DFT results

Compound, Symmetry, Theory, Remark, Result, expt.
"L12 NbIr₃(100)/cubic CaF₂(111) junction, coincidence cell 3", -, r2SCAN+rVV10, -, shortest distance across 2.09 Å; interface dipole 1.70 eV, -
monoclinic HfZrO₄(102̄) [ferroelectric hafnia (210)] with a rhombohedral ZnSnF₆(011̄2) overlayer, -, r2SCAN+rVV10 with HSE06 band edges, -, valence offset (film less substrate) -2.41 eV; conduction offset (film less substrate) -1.80 eV, -
tetragonal NbP(001)/tetragonal GeO₂(100) junction, -, r2SCAN+rVV10, -, shortest distance across 1.91 Å; interface dipole -1.44 eV, -
ZrN in contact with a-HfO₂, -, r2SCAN, a learned potential made the glass, work function of the parted electrode 3.19 eV; unrelaxed work of separation 3.06 J/m², -
TiAl(101) bonded to TiO2-terminated cubic perovskite-type SrTiO₃(001), -, r2SCAN+rVV10, -, spacing 1.40 Å, -
In solute in Cu at 750 K, -, r2SCAN, -, free energy of segregation to grain boundaries -0.545 eV; segregation energy at the deepest site -0.925 eV; volume added per dissolved atom 9.81 Å³, -
trigonal HfTe₂(0001)/orthorhombic NiSi(001) junction, -, r2SCAN+rVV10, -, work of separation 0.640 J/m²; shortest distance across 2.62 Å; contact potential 0.207 eV, -
ZnPS₃/PtSeS van der Waals heterostructure, -, r2SCAN+rVV10, -, binding energy 14.3 meV/Å²; spacing 3.40 Å; interface dipole -0.119 eV, -
"P63/mmc MoTe2(0001) on F-43m CdTe(110), fit 3", -, r2SCAN+rVV10 with HSE06 band edges, -, valence offset (film less substrate) 0.322 eV; conduction offset (film less substrate) 0.239 eV, "the interface of MoTe2 with CdTe: valence band offset = 0.03 eV (MoTe2's edge is the higher, CdTe(111) film on MoTe2(0001), photoemission)"
cubic Mg₂Sn(110) with an orthorhombic SrZrO₃(001) overlayer, -, r2SCAN+rVV10 with HSE06 band edges, -, valence offset (film less substrate) -4.78 eV; conduction offset (film less substrate) 0.480 eV, -
PdSe₂/MoTeS van der Waals heterostructure, -, r2SCAN+rVV10 with HSE06 band edges, this method failed a lab check: barrier for holes, hole barrier from the lower sheet into the upper -0.200 eV, -
bilayer As2S3, -, r2SCAN+rVV10, this method failed a lab check: work of separation, work of separation 0.264 J/m², -
Fm-3m Pd(100) on Cmc21 Bi2GeO5(110), -, r2SCAN+rVV10 with HSE06 band edges, this method failed a lab check: a barrier's change between two metals on one substrate, electron barrier 1.53 eV; hole barrier 2.00 eV, -
"cubic Si(110)/tetragonal BaSe₃(100) junction, coincidence cell 4", -, r2SCAN+rVV10, -, work of separation 1.27 J/m²; shortest distance across 2.29 Å; interface dipole 0.457 eV, -
face-centered cubic Ag(110)/pyrochlore Lu₂Sn₂O₇(110) junction, -, r2SCAN+rVV10, this method failed a lab check: work of separation, work of separation 0.847 J/m², -
Fm-3m PbTe(100) on Pm-3m BaSnO3(100), -, r2SCAN+rVV10 with HSE06 band edges, -, valence offset (film less substrate) 2.37 eV; conduction offset (film less substrate) 0.172 eV, -
hexagonal WSe₂(0001)/γ-Bi₂MoO₆(100) junction, -, r2SCAN+rVV10, -, work of separation 0.389 J/m²; shortest distance across 3.03 Å; interface dipole -0.224 eV, -
Fm-3m CaS(100) on P4mm PbTiO3(100), -, r2SCAN+rVV10, -, work of separation 1.74 J/m²; shortest distance across 2.43 Å; interface dipole 0.323 eV, -
cubic PbS(111) with a β-BaB₂O₄(112̄0) overlayer, -, r2SCAN+rVV10 with HSE06 band edges, -, valence offset (film less substrate) -3.41 eV; conduction offset (film less substrate) 2.87 eV, -
rhombohedral MgAl₂Se₄(0001)/orthorhombic Sr₃P₄(010) junction, -, r2SCAN+rVV10, -, work of separation 0.256 J/m²; shortest distance across 3.24 Å; interface dipole 0.128 eV, -
"interface of Ge with In₀.₃₇₅Al₀.₂₅Ga₀.₃₇₅As₀.₂₅P₀.₇₅, pseudomorphic on Ge(110)", -, HSE06 + SOC, this method failed a lab check: barrier for electrons, electron barrier from the first layer into the second 0.306 eV, -
Ni₃Ir in contact with a-ZrO₂, -, r2SCAN with HSE06 band edges, a learned potential made the glass; doubtful, hole barrier 3.44 eV, -
CsCl-type TmTl(111)/trigonal MgBr₂(0001) junction, -, r2SCAN+rVV10, -, shortest distance across 3.06 Å; interface dipole 0.603 eV, -
cubic InP(110) with a rhombohedral CdCN₂(011̄2) overlayer, -, r2SCAN+rVV10 with HSE06 band edges, -, valence offset (film less substrate) -0.736 eV; conduction offset (film less substrate) 1.48 eV, -
NiAl(110) bonded to HfO₂(1̄11) (baddeleyite type), -, r2SCAN+rVV10, this method failed a lab check: a work of adhesion's change between two substrates, work of separation 1.02 J/m²; work of adhesion (at most twice the metal's surface energy) 1.02 J/m²; contact angle 119 degrees, -
P4/nmm LiOH(001) on P-3m1 CaMg2Bi2(0001), -, r2SCAN+rVV10, -, work of separation 0.479 J/m²; shortest distance across 2.04 Å; interface dipole -2.98 eV, -
"rock-salt NdN(100) with a zinc-blende BeTe(100) overlayer, coincidence cell 2", -, r2SCAN+rVV10 with HSE06 band edges, 4f levels left out, valence offset (film less substrate) 0.535 eV; conduction offset (film less substrate) 2.42 eV, -
rhombohedral PtTe(0001)/cubic Ge(111) interface, -, r2SCAN+rVV10 with HSE06 band edges, this method failed a lab check: a barrier's change between two metals on one substrate, electron barrier 0.123 eV; hole barrier 0.548 eV, -
Ta₃Al₂C(110) surface, P4₁32, r2SCAN, -, work function 4.23 eV, -
α-Al(111)/tetragonal CuAl₂(110) junction, -, r2SCAN+rVV10, -, work of separation 2.02 J/m²; shortest distance across 2.67 Å; contact potential -0.375 eV, -
cubic TiN(100)/cubic ScAuSn(100) junction, -, r2SCAN+rVV10, -, shortest distance across 2.23 Å; interface dipole -1.29 eV, -
Cmcm HfGe2(010) on F-43m SiC(110), -, r2SCAN+rVV10, this method failed a lab check: work of separation, work of separation 2.45 J/m², -